Calculations on CaSiCl6 (R-3, No. 148) with PET-MAD-S 1.6 (machine-learned potential) yield a bulk elastic modulus of 28 GPa.
Calculations on molybdenum(III) sulfide (Mo2S3) (P2_1/m, No. 11) (under uniaxial strain of +1.5% in the [010] direction) with LAK yield a theoretical electronic band gap of 0.00 eV.
With DFT-PBEsol, we obtain for NbVRh6 (P-6m2) a mean atomic volume of 13.7 Å³/atom.
With PBEsol+D3(BJ), we obtain for MgZnS2 (Pmc21) (-3.6% uniaxial strain along [010], other dimensions held) a hole eff. mass (directional harmonic avg.) of 0.599 mₑ.
Calculations on Ti4CoNiAl5 intermetallic (Pm, No. 6) with EAM (force field) (remark: doubtful: it relaxed to a cell whose proportions differ from the given one's by over 8%) yield a mean atomic volume of 16.6 Å³/atom.
With DFT-PBEsol, we obtain for Ag2CuGeSe2Te2 (P1, No. 1) a ρ_calc of 6.016 g/cm^3, a mean nearest-neighbour (NN) spacing of 2.439 Å, an a of 7.267 Å, a b-axis lattice constant of 7.271 Å, a lattice parameter c of 8.562 Å and an average distance from the Cu site to its 3 nearest neighbors of 2.405 Å.
With HSE03, we obtain for cupric molybdate (CuMoO4) (Cmcm, No. 63) a net spin moment of 0.17 μB/atom.
Calculations on Ta5VCr2 (I4/mmm) with HSEsol yield a theoretical electronic band gap of 0.00 eV.
Calculations on FeRhPtAu5 (Pmm2) with rev-vdW-DF2 yield a net spin moment of 0.52 μB/atom.
With rVV10, we obtain for C2N2S3 (Pnma) (remark: doubtful: it relaxed to a cell whose proportions differ from the given one's by over 8%) an electron effective mass of 0.78 mₑ.
Calculations on triiron aluminide (Fe3Al) (Fm-3m, No. 225) with LDA (VWN) yield a DOS near EF (about ±0.2 eV) of 1.035 states/eV per atom, a Fermi velocity averaged over the Fermi surface of 2.059 10⁵ m/s, an electron spin polarization in an energy window around EF of -11.70 % and a largest atomic spin magnetic moment of 2.267 μB. As measured, Fe3Al (Fm-3m) has an ordered moment of 2.14 μB (ordered bcc, for Fe, Fe site with eight Fe neighbours).
With DFT-r2SCAN, we obtain for Ga3B2SbN3As3 (P31m) (at 3 GPa) a mean atomic volume of 14.5 Å³/atom.
With N12, we obtain for Ca3N2 (R-3c) a mean atomic volume of 17.7 Å³/atom.
With HISS+SOC, we obtain for AlAsSSe3 (P1, No. 1) a mean atomic volume of 26.9 Å³/atom.
Calculations on yttrium copper indium germanide (Y6Cu6InGe2) (C2/m, No. 12) with PET-OMat-S (machine-learned potential) yield a mean atomic volume of 20.2 Å³/atom.
Calculations on CeZnIn intermetallic (P6_3/mmc, No. 194) with PBEsol+SOC yield a DOS near EF (about ±0.2 eV) of 2.397 states/eV per atom, a largest atomic spin magnetic moment of 0.592 μB and a largest orbital moment magnitude on any atom of 0.392 μB.
Calculations on GdCoPb5 intermetallic (P4/mmm, No. 123) (-1% equibiaxial strain in (001)) with DFT-HSE06 yield a theoretical electronic band gap of 0.00 eV.
With LDA (VWN), we obtain for ZrSHCl (R3m, No. 160) a theoretical electronic band gap of 1.98 eV.
With DFT (LDA), we obtain for HgAlInS2Te2 (C2, No. 5) (remark: doubtful: it includes the strain energy of another functional's geometry) a ΔHf of -0.50 eV atom⁻¹.
With vdW-DF2, we obtain for magnesium zirconium trioxide (MgZrO3) (P4mm, No. 99) (using the MgTiO3 cell parameters) (remark: doubtful) a hole eff. mass (directional harmonic avg.) of 1.553 mₑ.
With DFT-HSE06, we obtain for samarium platinum germanide (SmPtGe) (Cmcm, No. 63) a net spin moment of 0.00 μB/atom.
With MACE-MPA-0 (machine-learned potential), we obtain for ordered Cd0.8Hg0.2Se (I-4, No. 82) a ΔHf of -0.55 eV atom⁻¹.
Calculations on C6F4S4 (P21/c) with HSE06+D3(BJ) yield a ΔHf of -0.30 eV atom⁻¹.
With vdW-DF3-opt2, we obtain for Al3GaO4 (C2) (-2% biaxial strain in the (001) plane) (remark: doubtful) an electron effective mass of 0.91 mₑ.